Calculated properties

As measured, the interface of AlN with GaN has a conduction band offset of 2 eV (AlN's edge is the higher).
Task: estimate the HSE06 + SOC result for the GaN–AlN heterointerface, pseudomorphic on Al0.3125Ga0.6875N(0001).
Answer: CBM of AlN relative to GaN 1.38 eV, calculated E_g(GaN) 3.27 eV and calculated E_g(AlN) 5.25 eV

Task: estimate the r²SCAN+rVV10 result for Cu (111) deposited on Sc2Si2O7 (110) (remark: this method failed a lab check: work of separation).
Answer: work of separation W_sep 0.751 J/m²

Q: What does r²SCAN+rVV10 give for BaMoO3 (110) deposited on SiGe (110)?
A: The shortest film–substrate distance is 1.70 Å and the interface dipole potential step ΔV is -1.41 eV.

Task: estimate the r²SCAN+rVV10 with HSE06 band edges result for the CaF2 (110)/ScAlN2 (110) [wurtzite (10-10)] heterojunction, fit 2.
Answer: VBM of CaF2 relative to ScAlN2 -5.10 eV and CBM of CaF2 relative to ScAlN2 0.187 eV

Task: estimate the r²SCAN+rVV10 result for KCl (100) deposited on NbRuSb (100).
Answer: work of separation W_sep 0.640 J/m², shortest film–substrate distance 2.56 Å and interface dipole potential step ΔV -2.06 eV

Q: What does HSE06 + SOC give for the Ge0.875Sn0.125–Si0.1875Ge0.75Sn0.0625 heterointerface, pseudomorphic on Ge0.9Sn0.1(001)?
A: The CBM of Si0.1875Ge0.75Sn0.0625 relative to Ge0.875Sn0.125 is 0.234 eV, the VBM of Ge0.875Sn0.125 relative to Si0.1875Ge0.75Sn0.0625 is 0.167 eV, the calculated E_g(Ge0.875Sn0.125) is 0.280 eV and the calculated E_g(Si0.1875Ge0.75Sn0.0625) is 0.681 eV.

Task: estimate the r²SCAN+rVV10 result for KF (100) deposited on MgS (100), fit 2.
Answer: work of separation W_sep 0.369 J/m², shortest film–substrate distance 1.99 Å and interface dipole potential step ΔV -2.84 eV

Task: estimate the r²SCAN+rVV10 result for NiS (11-20) deposited on MgCl2 (0001).
Answer: shortest film–substrate distance 3.28 Å and interface dipole potential step ΔV 0.112 eV

Q: What does r²SCAN with HSE06 band edges give for a Lu contact on BP (001) (remark: this method failed a lab check: a barrier's change between two contacts on one III–V crystal; this method failed a lab check: a barrier's change between two nitrides or other such compounds on Si or Ge)?
A: The n-SBH is 0.650 eV and the p-SBH is 1.30 eV.

Task: estimate the r²SCAN+rVV10 with HSE06 band edges result for P63/mmc Ti2GaN(10-10) on F-43m InSb(110) (remark: this method failed a lab check: a barrier's change between two metals on one substrate).
Answer: n-SBH 0.0182 eV and p-SBH 0.0706 eV

Task: estimate the r²SCAN result for Zn4BeSi2O8(O2) (space group #20).
Answer: net magnetic moment μ 0.00 μB/atom

Q: What does r²SCAN give for Be5Zn7AsP7 (space group P-4m2)?
A: The net magnetic moment μ is 0.00 μB/atom.